First-principles data

Calculations on an F atom (in F4Mo; bonded to Mo, and to 2 Hf of the surface) of reacted MoF6 (split into F4Mo (on Hf and O) and 2 × F (on Hf)) on bare monoclinic HfO2(001) (coverage 0.95 per nm²) with r2SCAN+rVV10 (remark: the surface is metastable, as it has a lower form; other products may be lower) yield a bond distance R(F–Mo) of 2.17 Å, a shortest F–Hf_surf bond distance of 2.24 Å, a d_max(F–Hf) to the surface of 2.39 Å and a height above the topmost non-hydrogen atom of the adsorbate-free surface of -0.5 Å.